- Hf-Co-Au compound Hf2CoAu in P2_1/m, monoclinic, (010) surface, film thickness 8.3 Å: HSE06 electron work function 3.96 eV
- BaZn2AlSn in I4mm, (100) surface, 9.2 Å film: r²SCAN electron work function 3.52 eV
- Sc3NiC4 in Immm, (100) surface, 5.1 Å film: GGA-PBEsol electron work function 3.84 eV
- Ba-Au-Zn-In compound BaAuZnIn in R3m, rhombohedral, (11-20) surface, film thickness 9.1 Å: r²SCAN electron work function 3.08 eV
- Sr8N4O(001) surface in F-43m, cubic, film thickness 16.2 Å: mBEEF electron work function 2.76 eV
- HfTi2AlN in Cmcm, (110) surface, 6.0 Å film: SG4 electron work function 3.44 eV
- Sc-Zn-Ga compound Sc2ZnGa in Fm-3m, cubic, (110) surface, film thickness 9.3 Å: HSE06 electron work function 3.92 eV
- Ba-Pd-Sn compound Ba2PdSn6 in P-3m1, trigonal, (10-10) surface, film thickness 17.8 Å: HSE06 electron work function 2.97 eV
- Sr-Mg-Sn compound Sr2MgSn in Fm-3m, cubic, (110) surface, film thickness 11.3 Å: r²SCAN electron work function 2.85 eV
- titanium manganese sulfide (TiMnS4) in P2/m, monoclinic, 2D sheet, 1-layer: rVV10 electron work function 5.89 eV
- Hf-Ti-Ga compound HfTi2Ga2 in P4/mbm, tetragonal, (100) surface, film thickness 10.8 Å: WC electron work function 3.97 eV
- nickel arsenide (Ni5As) in C2/m, monoclinic, (110) surface, film thickness 8.1 Å: r²SCAN+rVV10 electron work function 5.03 eV
- SnTi4N2O(11-20) surface in P-6m2, hexagonal, film thickness 6.1 Å: HSE06 electron work function 3.53 eV
- La-Ag-Cu compound LaAgCu in C2/m, monoclinic, (110) surface, film thickness 7.7 Å: WC electron work function 1.75 eV
- BaNiZnAs2 in I-4m2, (100) surface, 4.1 Å film: r²SCAN electron work function 4.20 eV
- Ti-Pd-Au compound TiPdAu2 in Pmmn, orthorhombic, (100) surface, film thickness 9.4 Å: GGA-PBEsol electron work function 4.92 eV